{"compound": "Ba2Zn2Sb2O", "space_group": "P63/mmc", "method": "DFT-PBEsol", "effective mass of electrons [m0]": 0.25}